Pd3NiSi4 (space group Pm), neutral Si-on-Pd antisite (site 3 of 3), 32-atom cell, from the pure elements
functional: r²SCAN
defect formation energy: 2.69 eV

Ba4Pd3 (space group #220), neutral native Ba interstitial (Ba_i), Ba-rich environment, 28 atoms per supercell
functional: HSE06
remark: doubtful: it includes the strain energy of another functional's geometry
defect formation energy: 2.22 eV

Ti3V2CN4 (space group #107), neutral vacant Ti site (Va_Ti) (site 3 of 3), 50-atom supercell, elemental reference states
functional: GGA-PBEsol
defect formation energy: 4.19 eV

Ca2Pt3CuAl4 (space group #115), neutral vacant Al site (Va_Al) (site 1 of 3), 30-atom supercell, elemental reference states
functional: vdW-DF3-opt1
remark: doubtful: it includes the strain energy of another functional's geometry
defect formation energy: 2.28 eV

Lu5Ge3C (space group #193), neutral Ge-on-C antisite (Ge_C), 36-atom supercell, elemental reference states
functional: BEEF-vdW
remark: doubtful: it includes the strain energy of another functional's geometry
defect formation energy: 0.40 eV

In2GaP2As (space group #119), neutral Li interstitial (Li_i), 30-atom supercell, elemental reference states
functional: r²SCAN
defect formation energy: 0.23 eV

MgHgTe2 (space group #115), neutral vacant Mg site (Va_Mg), 32-atom supercell, elemental reference states
functional: MACE-MPA-0 (machine-learned potential)
defect formation energy: 2.31 eV

ZrNi4Cu (space group #216), neutral Ni-on-Cu antisite (Ni_Cu), 24-atom supercell, elemental reference states
functional: HSE06
remark: doubtful: it includes the strain energy of another functional's geometry
defect formation energy: 0.33 eV